First-principles data

When Y on Al's site next to Zn on Al's site in wurtzite AlN in P63mc (charge +1, spin 1, about C1 symmetry, nucleus: Al with 4 N at 1.87 to 1.91 Å, 4.34 Å from the atom with the most spin) is calculated with PBEsol on HSE06 geometries, the quadrupole coupling eQVzz/h of ²⁷Al is 4.18 MHz and the net spin on the atom (in its Voronoi cell) is 0.001 electrons.

When gaseous GeCl3 (name: trichlorogermyl radical) is calculated with binary-encounter-Bethe (BEB) theory on G0W0 levels//ωB97X-D3(BJ) (remark: not checked against measurements), the electron-impact ionization rate coefficient (Maxwellian electrons, kT = 2 eV) is 2.6e-16 m³/s, the electron-impact ionization rate coefficient (Maxwellian electrons, kT = 3 eV) is 2.5e-15 m³/s, the electron-impact ionization rate coefficient (Maxwellian electrons, kT = 5 eV) is 1.8e-14 m³/s and the electron-impact ionization rate coefficient (Maxwellian electrons, kT = 10 eV) is 9.6e-14 m³/s.

We ran DD-r2SCAN on the (C$_\text{O}$ + Ca$_\text{Hf}$) complex in m-HfO$_{2}$ (most favourable atomic arrangement for each defect charge) (remark: not checked against measurements) and found that its relaxation volume (charge 0) is 11.4 Å³.

We ran DD-r2SCAN on the (Mg$_\text{Si}$ + F$_\text{i}$) complex in α-quartz SiO$_{2}$ in P3$_{2}$21 (most favourable atomic arrangement for each defect charge) (remark: the supercell may bias an open shell's anisotropy; not checked against measurements) and found that its slope of the formation energy with tensile biaxial strain in the (001) plane (charge -2, Fermi level at the valence band top) is -99 meV/%, its slope of the formation energy with tensile strain under uniaxial stress along [100] (charge -2, Fermi level at the valence band top, minimum over orientations) is -80 meV/% and its slope of the formation energy with tensile strain under uniaxial stress along [100] (charge -2, Fermi level at the valence band top, maximum over orientations) is -21 meV/%.

When the reaction 1/2 F2(g) → F(surface) on Ag(111) surface carrying 13.9 adsorbed fluorine atoms per nm², with no termination before adsorption (cell area 0.86 nm²) is calculated with RPBE//r2SCAN+rVV10 (remark: r2SCAN+rVV10 missed its lab check; a rebuilt layer, which a real surface needn't reach), the mean reaction energy (from zero up to this coverage) is -1.96 eV and the mean reaction energy (from 10.4 per nm² up to this coverage) is -1.89 eV.

We ran RPBE on the Mn-decorated Σ13(431)/[$\bar{1}$11] STGB in bcc-Mo (GB solute coverage = 0.99 atoms nm⁻²) (remark: the same calculation in r2SCAN missed its lab check) and found that its segregation energy from its most stable site in bulk Mo (negative if bound) (most stable site) is -0.51 eV.

We ran HSE06 on r2SCAN+rVV10 geometries on Na:Hf$_{0.5}$Zr$_{0.5}$O$_{2}$ in the antipolar Pbca phase, 6.25 cation% Na, with compensating V_O on 4.69% of O sites (σ = 0, single SQS configuration, Hf$_{15}$Zr$_{15}$Na$_{2}$O$_{61}$) (remark: not checked against measurements) and found that its highest filled level relative to the polar Pca21 phase's (aligned at the anions) is -0.25 eV and its lowest empty level relative to the polar Pca21 phase's (aligned at the anions) is -0.18 eV.

We ran rev-vdW-DF2 on the reaction Zr(N(CH3)2)3Cp(g) + 2 [AlI3]2(g) + 13/2 H2(g) → ZrAl3(s) + AlHI2(g) + 3 CH3NCH2(g) + 5/2 C2H4(g) + 10 HI(g) (remark: this method missed its lab check, putting depositions too far uphill) and found that its electronic reaction energy is 15.53 eV, its reaction free energy with each gas at 1 bar (200 °C) is 9.52 eV, its reaction free energy with each gas at 1 bar (300 °C) is 8.39 eV and its reaction free energy with each gas at 1 bar (400 °C) is 7.27 eV.

We ran r2SCAN on HSE06 geometries on Al on Si's site next to Se on Si's site in diamond cubic Si in Fd-3m (charge 0, spin 1/2, about C3v symmetry, nucleus: Si with 4 Si at 2.36 Å, 3.7 Å from the atom with the most spin, mean of 6 alike) (remark: probably depends on the cell's size; the isotropic part lacks core polarization) and found that its isotropic ²⁹Si hyperfine coupling a is -16.2 MHz and its axial ²⁹Si hyperfine coupling b (A∥ = a + 2b) is -0.87 MHz.

We ran r2SCAN with HSE06 band edges on Ag$_\text{i}$ in B20 RuSi (chemical potentials referenced to the elemental phases) (remark: an unsure finite-size correction; a lower state may be missing; the guest may have taken a host atom's site; not checked against measurements) and found that its formation energy with Fermi level in mid gap is 6.72 eV and its most stable charge with Fermi level in mid gap is 1 e.

When Al(hfac) adsorbed on Al/Cu-terminated η2-CuAl(001) (axes b < c < a) (hfac: hexafluoroacetylacetonate) is calculated with r2SCAN+rVV10//rev-vdW-DF2 (remark: the same calculation in rev-vdW-DF2 missed its lab check), the formation energy (against Al(s), H2O(g), CH4(g), HF(g) and H2(g)) is 7.16 eV.

When a top Al atom (originally bonded to 3 O and 3 F) carrying 2 PEt3 on fluorinated α-phase Al$_{2}$O$_{3}$(0001) with 15.3 F per square nanometre (cell area 1.37 nm²) is calculated with r2SCAN+rVV10 (remark: a state may be metastable), the Bader charge of the Al atom is 2.52 e, the total Bader charge of the ligands is 0.25 e, the outward displacement of the Al atom is 1.82 Å, the length of the Al atom's shortest bond to the surface is 1.72 Å and the number of the Al atom's remaining bonds to the surface is 3.

We ran DFT-r2SCAN on the recoil ejection of WF2 from the surface of surface obtained by adding 4.7 F atoms per nm² to bare W(110) (kick along the outward normal to the group WF2 as a whole with ligands that it shared with its neighbours, which has 10 W-W and 3 F-W bonds to the surface and whose W lies 1.52 Å below the highest atom, 0.85 nm² cell at 0 K) and found that its mean length of its W-W bonds to the surface (before the kick) is 2.92 Å, its mean length of its F-W bonds to the surface (before the kick) is 2.15 Å, its mean W-F bond length within the group (before the kick) is 2.30 Å, its total Bader charge of the group (before the kick) is -1.07 e, its Bader charge of the kicked W (before the kick) is 0.32 e and its mean Bader charge of the W bonded to it (before the kick) is 0.13 e.

We ran DD-PBE0 on HSE06 geometries on Fe$_\text{Si}$ in zinc-blende Si$_{0.5}$Ge$_{0.5}$ (an ordered alloy, charge -2, spin 2, about Td symmetry, nucleus: Ge with 4 Si at 2.39 to 2.40 Å, 9.92 Å from the atom with the most spin, mean of 12 alike) (remark: the isotropic part lacks core polarization) and found that its isotropic ⁷³Ge hyperfine coupling a is 1.16 MHz and its axial ⁷³Ge hyperfine coupling b (A∥ = a + 2b) is -0.08 MHz.

When a Ga atom (bonded to 4 O; 3.77 Å from the defect) at an O vacancy (charge 0; the missing O was bonded to 2 Ga and 1 Zn; nearest metals Ga at 1.7 Å, Ga at 1.7 Å, Zn at 2.8 Å, Ga at 3.2 Å and Ga at 3.3 Å) in a-In–Ga–Zn–O with cation ratio In:Ga:Zn = 1:3:2 is calculated with LAK on r2SCAN geometries (remark: such values missed their lab check; a learned potential made the glass), the quadrupole coupling C_Q of ⁷¹Ga is -6.8 MHz.

We ran TASK on V_O–N complex near the a-ZrO$_{2}$/a-SiO$_{2}$ interface (0.3 angstroms inside the ZrO$_{2}$ (amorphous) from interface 1) (remark: one site in one model; the glass itself may hold the carrier; the defect moves or rebonds away from this site; includes a wider rearrangement of the stack; the same calculation in HSE06 missed its lab check) and found that its transition level above valence band of amorphous ZrO2 (+3/+1) is 0.78 eV.

We ran r2SCAN ΔSCF on a hydroxyl's O at interstitial H (charge -1; with two electrons trapped on metals) in a-In–Ga–Zn–O with cation ratio In:Ga:Zn = 5:1:6 (remark: a learned potential made the glass; without the cell's charged background, about 0.2 eV higher per unit of positive charge; most sites may ionize in a larger cell; some sites aren't minima in HSE06; most sites include a lasting rearrangement of the glass; most sites are probably less stable than at charge +1) and found that its core-level O 1s binding-energy shift (relative to its element's mean in the defect-free film, mean over the 7 sites where it's bonded to 1 In and 2 Zn) is 1.52 eV.

When an intermediate of the gas-phase ligand exchange Cu(acac)2 + SiCl4 → Cu(acac)Cl + SiCl3OC(CH3)(CHC(CH3)(O)) (doublet, with both the old and the new bonds; acac: acetylacetonate) is calculated with PW6B95-D3(BJ)//ωB97X-D3(BJ) (remark: not checked against measurements), the enthalpy at 298 K relative to the separated reactants is 23.7 kJ/mol.

We ran RPBE ΔSCF on r2SCAN+rVV10 geometries on an In atom (bonded to 3 Cl, and to 3 Ir of the surface) of intact adsorbed InCl3 on Ir(111) surface with a 1/4 ML (2×2) oxygen overlayer in fcc hollow sites (adsorption density 0.98 nm⁻²) (remark: its lab check passed, but had no case like this; partly dissociated, with a bond stretched by over 18%; its calibration, in a metal, may not carry over) and found that its core-level In 3d5/2 binding energy (from the Fermi level, calibrated to one measured line) is 444.11 eV.

We ran DFT-r2SCAN on C-substituted GaP (F-43m, 1.56% C occupancy on the P site, 3.9×10²⁰ cm⁻³) (regularly spaced neutral dopants, constrained to the pristine r2SCAN cell, no SO coupling) (remark: the same calculation in HSE06 missed its lab check) and found that its optical effective mass (undoped host with as many holes in rigid bands) is 0.440 m_e and its unscreened plasma energy (undoped host with as many holes in rigid bands) is 1.10 eV.

When the aqueous oxidation of the Si-H bond of Si(SiH3)2(OH)-H (a cluster model of silicon) by peracetic acid with HF (3 further explicit waters, etchant at 1 mol/L, its parts already together, an alternative to the lowest path found, one-step oxidation) is calculated with PBE0-D3(BJ)/SMD//B3LYP-D4 (remark: this method missed its lab check), the Gibbs energy barrier at 25 °C (largest rise from the reactants or any minimum reached first) is 98.7 kJ/mol.

We ran PBEsol ΔSCF on HSE06 geometries on a Ge atom (bonded to 2 Si at 2.45 to 2.46 Å and 1 Ge at 2.53 Å; 0.0 Å from the defect's centre; 0.7 Å into the Si0.5Ge0.5 from the interface) at a Ge dangling bond (backed by two Si and one Ge) (charge -1; 0.7 Å into the Si0.5Ge0.5 from the interface) in a stack of SiO$_{2}$ on fully relaxed (001) Si$_{0.5}$Ge$_{0.5}$ (remark: atoms' shifts narrowly missed their lab check; one small model of the interface; the alloy is an ordered stand-in) and found that its core-level Ge 2p binding-energy shift (relative to the same atom without the defect) is -1.26 eV, its initial-state part of the Ge 2p shift (relative to the same atom without the defect) is -1.15 eV and its final-state (screening) part of the Ge 2p shift (relative to the same atom without the defect) is -0.11 eV.

We ran r2SCAN with semicore states on an O atom (bonded to 2 In and 1 Ga at 1.94 to 2.12 Å) in a-In–Ga–Zn–O with cation ratio In:Ga:Zn = 1:4:1 (sample 5, generated by quenching, no defect introduced) (remark: such values missed their lab check; a learned potential made the glass) and found that its quadrupole coupling C_Q of ¹⁷O is 3.72 MHz.

We ran PBEsol on r2SCAN geometries on Co migration by the vacancy mechanism in IrO2 in P42/mnm (on Ir's site, paired with a vacancy of Ir) (remark: not checked against measurements) and found that its solute-vacancy binding energy (positive if they attract) is 0.00 eV.

When Al-substituting Ta at the [001] symmetric tilt Σ5 (310) grain boundary in CsCl-type IrAl (0.85 nm² per solute atom) is calculated with DFT-r2SCAN (remark: not checked against measurements), the Rice-Wang change in the work of separation per solute atom (negative if embrittling) (solute left where the cleavage finds it) is 1.01 eV, the change in the work of separation per area (solute left where the cleavage finds it) is 0.19 J/m² and the free-surface segregation energy from a substitutional site in bulk IrAl (negative if bound) (solute left where the cleavage finds it) is -0.68 eV.

We ran HSE06-D3(BJ)//r2SCAN+rVV10 on the reaction Sr* + F* + NH3(g) → Sr(NH2)* + HF(g) at a top Sr atom (originally bonded to 7 F) on SrF$_{2}$(111) surface (cell area 1.29 nm²) (remark: not checked against measurements) and found that its reaction energy of the ligand's uptake is 1.93 eV.

When V_As near the Al$_{2}$O$_{3}$/GaAs(001) interface (Ga-terminated GaAs) (d = 7.6 Å from interface 1 on the GaAs side, upper GaAs (001) face with cation termination contacting Al$_{2}$O$_{3}$, 4×Ga coordination) is calculated with DFT-HSE06 (remark: one site in one model; one charge is only metastable; this method missed its lab check), the vertical level above valence band of GaAs (charge +2 to +1) is 0.38 eV, the relaxation energy after the vertical transition (charge +2 to +1) is 0.70 eV and the mass-weighted displacement ΔQ between the charge states (+2/+1) is 10.3 amu^½ Å.

When Cl on S's site in 2H-WS2 in P63/mmc (net spin 0 μB at charge +1 and 1 μB at charge 0) is calculated with HISS (remark: the carrier changes its orbital on the way; such barriers missed their lab check, and real ones can be far lower), the classical capture barrier from the configuration-coordinate curves (hole capture at charge 0) is 0.25 eV.

When the (P$_\text{Si}$ + V$_\text{C}$) complex in 4H-SiC in P6$_{3}$mc (4H polytype, charge +2, C3v symmetry, local vibrational mode: the only one, mostly of atoms other than the defect's P, in a phonon gap) is calculated with DFT-r2SCAN (remark: its lab check passed, but had no case like this), the harmonic wavenumber is 715 cm-1.

When the Langmuir–Hinshelwood step MoBr$_{4}$* + H* → MoBr$_{3}$* + HBr* on the Si-terminated (10$\bar{1}$1) plane of hexagonal-phase MoSi$_{2}$ is calculated with optB88-vdW//rev-vdW-DF2 (remark: the same calculation in rev-vdW-DF2 missed its lab check; the surface itself rearranges; only an estimate, as no saddle converged; further bonds break past the saddle), the activation barrier from the separately adsorbed reactants is 1.68 eV.

When a free-standing (100) film of 6 cation layers cut from polar orthorhombic (Pca21) HfO2 (polar axis c, 1×2 cell, bare, doped with 1 Si for Hf per 51 Å² cell, dopants in the second cation layer) is calculated with r2SCAN+rVV10 (remark: not checked against measurements; the doped film is only metastable), the mean change on doping in the bond vectors of cation layer 1 (counted from the face near the dopants) is 0.36 Å, the mean change on doping in the bond vectors of cation layer 2 (counted from the face near the dopants) is 0.53 Å, the mean change on doping in the bond vectors of cation layer 3 (counted from the face near the dopants) is 0.24 Å, the mean change on doping in the bond vectors of cation layer 4 (counted from the face near the dopants) is 0.12 Å, the mean change on doping in the bond vectors of cation layer 5 (counted from the face near the dopants) is 0.07 Å and the mean change on doping in the bond vectors of cation layer 6 (counted from the face near the dopants) is 0.04 Å.

We ran HSE06 ΔSCF on r2SCAN+rVV10 geometries on a Sn atom (bonded to 4 N, and to O of the surface) of intact adsorbed Sn(NMe2)4 on OH-terminated m-ZrO$_{2}$($\bar{1}$11) (4.5 bridging OH nm⁻²) (adsorption density 0.75 nm⁻²) (remark: not checked against measurements; a bond of the surface opens) and found that its core-level Sn 3d5/2 binding-energy shift (relative to Sn bonded to 4 N in gaseous Sn(NMe2)4) is -0.46 eV.